Calculated properties

According to rev-vdW-DF2, CH2CH* + O* → C2H2* + OH* on Ir(211) (remark: this method missed its lab check) has an activation barrier from the separately adsorbed reactants of 1.89 eV.
At the RPBE//rev-vdW-DF2 level, MoOCl4* + B* → MoOCl3* + BCl* on Mo(321) (remark: a much lower path may exist; only an estimate, as no saddle converged; further bonds break past the saddle) shows an activation barrier from the separately adsorbed reactants of 1.73 eV.
At the r2SCAN+rVV10//rev-vdW-DF2 level, the reaction CH3OH* + Cl* → CH3O* + HCl* on Ni(111) (remark: the same calculation in rev-vdW-DF2 missed its lab check) shows an activation barrier from the separately adsorbed reactants of 1.23 eV.
According to optB88-vdW//rev-vdW-DF2, cyclo[C(CH2CH)CH(O)CHCHCHCH](ads) + O(ads) → cyclo[C(CHCH)CH(O)CHCHCHCH](ads) + OH(ads) on Ru(10-11) (remark: the same calculation in rev-vdW-DF2 missed its lab check) has an activation barrier from the separately adsorbed reactants of 1.41 eV.
At the rev-vdW-DF2 level, N2H4* + Cl* → NH2NH* + HCl* on Rh(111) (4.0 Cl/nm² precoverage) (supercell area of 1.01 nm²) (remark: this method missed its lab check on clean surfaces' barriers) shows an activation barrier from the separately adsorbed reactants of 1.31 eV and an energy of the transition state less that on the clean surface, both relative to the gas of 0.09 eV.
At the optB88-vdW//rev-vdW-DF2 level, the reaction Ti(N(CH3)2)2Cl* + Al(CH3)2Cl2* → Ti(N(CH3)2)2(CH3)Cl* + Al(CH3)Cl2* on Al-terminated γ-TiAl(110) (remark: the same calculation in rev-vdW-DF2 missed its lab check; the program warned about an electronic state; close to its periodic image, so may depend on the cell's size; only an estimate, as no saddle converged) shows an activation barrier from the separately adsorbed reactants of 1.25 eV.
At the rev-vdW-DF2 level, Al(CH3)3Cl* + TaCl4* → Al(CH3)2Cl* + Ta(CH3)Cl4* on Al3Ta(110) (Al termination) (remark: this method missed its lab check; the program warned about an electronic state) shows an activation barrier from the separately adsorbed reactants of 1.35 eV.
According to RPBE//rev-vdW-DF2, the reaction MoO2Br2* + SiCl3* → MoO2Br* + SiBrCl3* on Si-terminated hexagonal MoSi2(10-11) (remark: the surface itself rearranges; a lower path, on which other bonds change too, may exist; further bonds break past the saddle) has an activation barrier from the separately adsorbed reactants of 1.29 eV.
At the optB88-vdW//rev-vdW-DF2 level, the reaction SiBr* + H* → HBr* + Si* on Si-terminated C54-TiSi2(111) (remark: the same calculation in rev-vdW-DF2 missed its lab check; only an estimate, as no saddle converged) shows an activation barrier from the separately adsorbed reactants of 1.49 eV.
At the r2SCAN+rVV10//rev-vdW-DF2 level, CH3NCCH2* + O* → CH2CNCH2* + OH* on Cu(111) (remark: the same calculation in rev-vdW-DF2 missed its lab check) shows an activation barrier from the separately adsorbed reactants of 0.79 eV.
According to rev-vdW-DF2, the reaction RhCl(PF3)2* + Al(CH3)2* → Al(CH3)2Cl* + Rh(PF3)2* on the Al/Rh-terminated RhAl(110) surface (remark: this method missed its lab check; only an estimate, as no saddle converged; the top lies below the separated reactants or products) has an activation barrier from the separately adsorbed reactants of -0.31 eV.
According to r2SCAN+rVV10//rev-vdW-DF2, the reaction CH3CC* + O* → CH2CC* + OH* on W(110) (remark: the same calculation in rev-vdW-DF2 missed its lab check) has an activation barrier from the separately adsorbed reactants of 1.84 eV.
According to optB88-vdW//rev-vdW-DF2, TiBr4* + AlH2* → AlH2Br* + TiBr3* on Al3Ti(110) (Al termination) (remark: the same calculation in rev-vdW-DF2 missed its lab check; the program warned about an electronic state) has an activation barrier from the separately adsorbed reactants of 0.22 eV.